[HSE06 on r2SCAN geometries] amorphous InGaZnO4, In atom (bonded to 5 O; 3.80 Å from the defect) at an O vacancy (charge +2; the missing O was bonded to 1 In, 1 Ga and 2 Zn; nearest metals Ga at 2.0 Å, Zn at 2.1 Å, Zn at 2.2 Å, In at 2.4 Å and Ga at 3.5 Å) (remark: such values missed their lab check, which had only other elements; a learned potential made the glass): ¹¹⁵In quadrupolar coupling constant C_Q = -163 MHz